1. Rh_Ni in δ-Ni₂Si(100) (Ni-terminated, 0.7 Å below the surface), lattice parameters b < a < c: rev-vdW-DF2 height of the rhodium atom over the uppermost atoms of the pristine surface -0.51 Å, Δr(Rh) relative to the lattice site 0.17 Å, d_min(Rh–Si) 2.32 Å, d_min(Rh–Ni) 2.61 Å, q_Bader(Rh) -0.90 e, maximum atomic displacement d_max in the host 0.10 Å